DFT (PBE) gives Bi1 Na1 P2 Se6 (space group P21) an average distance from the Na site to its 8 nearest neighbors of 3.304 Å.